Simulation summary

formula & symmetry & theory & result \\
\hline
monoclinic Ca$_2$NbO$_6$Y & P2$_1$/c, No. 14 & DFT (r2SCAN) & Ca-projected ⟨ω$_{ph}$⟩ 204 cm⁻¹; Y-projected ⟨ω$_{ph}$⟩ 198 cm⁻¹; Nb-projected ⟨ω$_{ph}$⟩ 247 cm⁻¹; O-projected ⟨ω$_{ph}$⟩ 395 cm⁻¹ \\
triclinic C$_8$H$_6$O$_2$N$_2$S$_4$ & P$\bar{1}$, No. 2 & r2SCAN+rVV10 & C-projected ⟨ω$_{ph}$⟩ 838 cm⁻¹; H-projected ⟨ω$_{ph}$⟩ 1660 cm⁻¹; O-projected ⟨ω$_{ph}$⟩ 488 cm⁻¹; N-projected ⟨ω$_{ph}$⟩ 800 cm⁻¹; S-projected ⟨ω$_{ph}$⟩ 287 cm⁻¹ \\
monoclinic B$_2$GdNa$_3$O$_6$ & P2$_1$/c, No. 14 & DFT (r2SCAN) & Na-projected ⟨ω$_{ph}$⟩ 194 cm⁻¹; Gd-projected ⟨ω$_{ph}$⟩ 139 cm⁻¹; B-projected ⟨ω$_{ph}$⟩ 902 cm⁻¹; O-projected ⟨ω$_{ph}$⟩ 458 cm⁻¹ \\
cubic FeSbV & F$\bar{4}$3m, No. 216 & DFT (r2SCAN) & average phonon frequency 195 cm⁻¹; Debye temperature from the mean phonon frequency 374 K; largest phonon band gap 22 cm⁻¹; ZPVE 36.2 meV/atom; specific heat capacity at constant volume c$_V$ (T = 298 K) 0.302 J/g·K \\
tetragonal BiCa$_4$OP & I4mm, No. 107 & DFT (r2SCAN) & Ca-projected ⟨ω$_{ph}$⟩ 176 cm⁻¹; Bi-projected ⟨ω$_{ph}$⟩ 76 cm⁻¹; P-projected ⟨ω$_{ph}$⟩ 192 cm⁻¹; O-projected ⟨ω$_{ph}$⟩ 358 cm⁻¹ \\
Ba3Cu3Sc4O12 & I4/mcm & DFT (r2SCAN) & Ba-projected ⟨ω$_{ph}$⟩ 92 cm⁻¹; Cu-projected ⟨ω$_{ph}$⟩ 213 cm⁻¹; Sc-projected ⟨ω$_{ph}$⟩ 293 cm⁻¹; O-projected ⟨ω$_{ph}$⟩ 383 cm⁻¹ \\
C12H8MnN10 & P-1 & r2SCAN+rVV10 & Mn-projected ⟨ω$_{ph}$⟩ 172 cm⁻¹; C-projected ⟨ω$_{ph}$⟩ 835 cm⁻¹; N-projected ⟨ω$_{ph}$⟩ 618 cm⁻¹; H-projected ⟨ω$_{ph}$⟩ 1667 cm⁻¹ \\
Sr2NiRhO6 & I4/m & r2SCAN+U & Sr-projected ⟨ω$_{ph}$⟩ 126 cm⁻¹; Ni-projected ⟨ω$_{ph}$⟩ 220 cm⁻¹; Rh-projected ⟨ω$_{ph}$⟩ 271 cm⁻¹; O-projected ⟨ω$_{ph}$⟩ 387 cm⁻¹ \\
Y2HfO5 & Cmcm & DFT (r2SCAN) & Y-projected ⟨ω$_{ph}$⟩ 207 cm⁻¹; Hf-projected ⟨ω$_{ph}$⟩ 161 cm⁻¹; O-projected ⟨ω$_{ph}$⟩ 419 cm⁻¹ \\
cubic F$_6$VZr & Fm$\bar{3}$m, No. 225 & r2SCAN+U & Zr-projected ⟨ω$_{ph}$⟩ 253 cm⁻¹; V-projected ⟨ω$_{ph}$⟩ 273 cm⁻¹; F-projected ⟨ω$_{ph}$⟩ 277 cm⁻¹ \\
rhombohedral As$_6$Ca$_8$Sr & R$\bar{3}$, No. 148 & r2SCAN+rVV10 & Sr-projected ⟨ω$_{ph}$⟩ 106 cm⁻¹; Ca-projected ⟨ω$_{ph}$⟩ 170 cm⁻¹; As-projected ⟨ω$_{ph}$⟩ 131 cm⁻¹ \\
1T-SiTe$_2$ & - & r2SCAN+rVV10 & Si-projected ⟨ω$_{ph}$⟩ 239 cm⁻¹; Te-projected ⟨ω$_{ph}$⟩ 98 cm⁻¹ \\
monoclinic La$_2$O$_{11}$Ti$_4$ & C2/c, No. 15 & DFT (r2SCAN) & La-projected ⟨ω$_{ph}$⟩ 127 cm⁻¹; Ti-projected ⟨ω$_{ph}$⟩ 320 cm⁻¹; O-projected ⟨ω$_{ph}$⟩ 424 cm⁻¹ \\
tetragonal Mn$_3$Pt & P$\bar{4}$m2, No. 115 & DFT (r2SCAN) & Mn-projected ⟨ω$_{ph}$⟩ 185 cm⁻¹; Pt-projected ⟨ω$_{ph}$⟩ 105 cm⁻¹ \\
chlorargyrite (AgCl) & - & DFT (r2SCAN) & Ag-projected ⟨ω$_{ph}$⟩ 65 cm⁻¹; Cl-projected ⟨ω$_{ph}$⟩ 133 cm⁻¹ \\
rhombohedral CN$_4$Ti$_5$ & R$\bar{3}$m, No. 166 & DFT (r2SCAN) & Ti-projected ⟨ω$_{ph}$⟩ 263 cm⁻¹; C-projected ⟨ω$_{ph}$⟩ 627 cm⁻¹; N-projected ⟨ω$_{ph}$⟩ 525 cm⁻¹ \\
cubic Bi$_{12}$O$_{20}$V & I23, No. 197 & r2SCAN+U & average phonon frequency 263 cm⁻¹; Debye temperature from the mean phonon frequency 505 K; largest phonon band gap 143 cm⁻¹; ZPVE 49.0 meV/atom; specific heat capacity at constant volume c$_V$ (T = 298 K) 0.241 J/g·K \\
cubic In$_3$O$_8$P$_2$ & I$\bar{4}$3d, No. 220 & DFT (r2SCAN) & In-projected ⟨ω$_{ph}$⟩ 130 cm⁻¹; P-projected ⟨ω$_{ph}$⟩ 634 cm⁻¹; O-projected ⟨ω$_{ph}$⟩ 491 cm⁻¹ \\
RbBi2 & Fd-3m & r2SCAN+rVV10 & Rb-projected ⟨ω$_{ph}$⟩ 71 cm⁻¹; Bi-projected ⟨ω$_{ph}$⟩ 56 cm⁻¹ \\
CaMgSi & Pnma & DFT (r2SCAN) & Ca-projected ⟨ω$_{ph}$⟩ 161 cm⁻¹; Mg-projected ⟨ω$_{ph}$⟩ 225 cm⁻¹; Si-projected ⟨ω$_{ph}$⟩ 227 cm⁻¹ \\
filled skutterudite LaP$_{12}$Ru$_4$ & - & DFT (r2SCAN) & La-projected ⟨ω$_{ph}$⟩ 92 cm⁻¹; Ru-projected ⟨ω$_{ph}$⟩ 213 cm⁻¹; P-projected ⟨ω$_{ph}$⟩ 327 cm⁻¹ \\
triclinic F$_6$SrV & P$\bar{1}$, No. 2 & r2SCAN+U & Sr-projected ⟨ω$_{ph}$⟩ 101 cm⁻¹; V-projected ⟨ω$_{ph}$⟩ 372 cm⁻¹; F-projected ⟨ω$_{ph}$⟩ 293 cm⁻¹ \\
orthorhombic B$_5$Ba$_3$O$_{14}$PZn & Pmn2$_1$, No. 31 & DFT (r2SCAN) & Ba-projected ⟨ω$_{ph}$⟩ 98 cm⁻¹; Zn-projected ⟨ω$_{ph}$⟩ 185 cm⁻¹; B-projected ⟨ω$_{ph}$⟩ 891 cm⁻¹; P-projected ⟨ω$_{ph}$⟩ 638 cm⁻¹; O-projected ⟨ω$_{ph}$⟩ 527 cm⁻¹ \\
cubic Cs$_3$S$_3$Sb & P2$_1$3, No. 198 & r2SCAN+rVV10 & Cs-projected ⟨ω$_{ph}$⟩ 54 cm⁻¹; Sb-projected ⟨ω$_{ph}$⟩ 117 cm⁻¹; S-projected ⟨ω$_{ph}$⟩ 185 cm⁻¹ \\